Simulation summary

Task: estimate the r²SCAN+rVV10 result for substitutional Sn on the Ga site (Sn_Ga) (11-fold site) in Ga₃Pt₂ (P3̄m1) (16.7% Sn-doped).
Answer: electronic DOS in a window of about ±0.4 eV centered on the Fermi energy 0.179 states/eV per atom

Task: estimate the LDA result for Br substituting for Te in Hf2SSe2Te (P3m1) (25% Br) (remark: doubtful).
Answer: electronic DOS in a window of about ±0.4 eV centered on the Fermi energy 0.212 states/eV per atom

Q: What does PBE give for the (1 0 0) titanium orthosilicate surface (Cmmm) (film thickness 12.6 Å)?
A: The E_vac − E_VBM is 7.6 eV.

Task: estimate the rSCAN result for the (0 1 0) SnGe₄Se₂Te₃ surface (Cm) (film thickness 4.1 Å) (remark: doubtful: it includes the strain energy of another functional's geometry).
Answer: E_surf 0.2 J/m2

Q: What does PBEsol give for Cu₂AgCo₂ (C2/m)?
A: The lattice parameter a is 8.030 Å, the b-axis lattice constant is 3.535 Å, the c is 5.844 Å, the D_calc is 9.617 g/cc, the average nearest-neighbor distance is 2.502 Å and the β (conventional cell) is 132.7 °.

Q: What does LDA give for a 2D form of 1T-titanium diselenide (P3̄m1) (3L)?
A: The cleavage energy Ecl is 0.3 J/m2.

Task: estimate the HSE06 result for the (1 1 0) chalcopyrite copper gallium selenide surface (I4̄2d) (film thickness 6.0 Å).
Answer: calculated direct gap Eg,dir 1.940 eV
Experiment gives bulk CuGaSe2 (chalcopyrite, I-42d) a band gap of 1.7 eV.

Q: What does PBE give for Sc2TaNbN4 (P-6m2)?
A: The formation energy per atom is -1.7 eV per atom.

Task: estimate the PBE result for a neutral S vacancy defect (v_S) (next to 3 Al and 1 In) in Al₄InCuS₈ (R3m) (pure-element reservoirs, 28-atom supercell).
Answer: energy of formation 2.8 eV

Q: What does PBEsol give for the (1 0 0) InScLi₂O₄ surface (I4̄m2) (film thickness 10.6 Å)?
A: The E_vac − E_VBM is 5.3 eV.

Task: estimate the r2SCAN result for the (112̄0) Mg₃HgS₂Se₂ surface (P3m1) (film thickness 4.1 Å).
Answer: electron affinity χ 3.3 eV

Task: estimate the PET-MAD-S 1.6 (machine-learned potential) result for a neutral N vacancy defect (v_N) (site 2 of 2) in δ-molybdenum mononitride (P6₃mc) (32-atom cell, N-rich growth conditions).
Answer: energy of formation 2.2 eV

Task: estimate the LDA result for Zn substituting for Cd in CdHgS2 (P-4m2) (1 in 8).
Answer: ΔE_sub -0.4 eV

Task: estimate the rev-vdW-DF2 result for a 2D form of Ge₂SSe (P2₁/m) (1-layer slab).
Answer: cleavage energy Ecl 0.5 J/m2

Task: estimate the PBE result for VTaC2 (R-3m) (remark: doubtful: it includes the strain energy of another functional's geometry).
Answer: formation energy per atom -0.5 eV per atom

Q: What does PBEsol give for V substituting for Ti in TiTaCN (R3m) (1 in 13)?
A: The electronic DOS in a window of about ±0.4 eV centered on the Fermi energy is 0.330 states/eV per atom.

Q: What does B3LYP+D3(BJ)-ATM give for the (0001) surface of ilmenite-type LiNbO3 (R-3) (18.9 Å film)?
A: The calculated E_gap is 5.8 eV.
As measured, bulk LiNbO3 (trigonal, R3c) has a band gap of 4.2 eV (single crystal).

Q: What does rev-vdW-DF2 give for PbSnIn₂ (I4̄2d) (remark: doubtful: it includes the strain energy of another functional's geometry)?
A: The mixing energy relative to InSn and InPb in the I4̄m2 structure is -4.388 meV/atom.

Q: What does PET-MAD-S 1.6 (machine-learned potential) give for the (110) surface of VAl (P4/mmm) (3.8 Å film)?
A: The E_surf is 1.9 J/m2.

Q: What does PBE give for MnHfBe₂₄ (C2/m)?
A: The lattice parameter a is 8.424 Å, the b-axis lattice constant is 7.322 Å, the c is 8.363 Å and the β (conventional cell) is 119.6 °.

Q: What does LDA give for a 2D form of VAsBr (P3m1) (1-layer slab)?
A: The electronic DOS in a window of about ±0.2 eV centered on the Fermi energy is 0.979 states/eV per atom, the spin polarisation of the electronic states near the Fermi level is 81.61 % and the maximum spin magnetic moment on a single atom is 1.043 μ_B.

Task: estimate the PET-OMat-S (machine-learned potential) result for Al₄GaAs₅ (Imm2).
Answer: formation energy per atom -0.5 eV per atom

Task: estimate the PBEsol result for the (1 1 0) Li₂ClF surface (P4/mmm) (film thickness 9.5 Å) (remark: doubtful: the cells may differ in a second way, such as a distortion that only some of them made, so their differences needn't come from the stated change).
Answer: E_vac − E_VBM 7.7 eV

Q: What does SevenNet-0 (machine-learned potential) give for WVN₂ (Imm2)?
A: The lowest ω_opt(Γ) (< 0 if imaginary) is 133.2 1/cm.

Q: What does PET-OMat-S (machine-learned potential) give for AuAg₂Pt₃ (P4/mmm)?
A: The mixing energy relative to PtAu and PtAg in the P4/mmm structure is -21.36 meV/atom.

Q: What does r2SCAN give for the (1 0 1) C16 CuAl₂ surface (film thickness 3.8 Å)?
A: The electronic DOS in a window of about ±0.2 eV centered on the Fermi energy is 0.477 states/eV per atom.

Q: What does PBE give for the (112̄0) BiSnCuAu surface (P3m1) (film thickness 8.9 Å)?
A: The vacuum work function is 4.4 eV.

Task: estimate the PBE+D4 result for Cd4SeS3 (P-43m).
Answer: average electron effective mass 0.10 m₀

Task: estimate the PBE0@PBE result for the (112̄0) SnPbSTe surface (R3m) (film thickness 6.6 Å).
Answer: calculated direct gap Eg,dir 1.718 eV

Q: What does MACE-MPA-0 (machine-learned potential) give for CuCo (P3̄m1)?
A: The cell volume per atom is 11 Å³/atom.

Q: What does rev-vdW-DF2 give for a 2D form of MoSnO₅ (P2₁/m) (2L)?
A: The cleavage energy Ecl is 0.4 J/m2.

Q: What does PET-OMat-S (machine-learned potential) give for the (0001) surface of Li2AgP (P63/mmc) (15.2 Å film)?
A: The E_surf is 0.4 J/m2.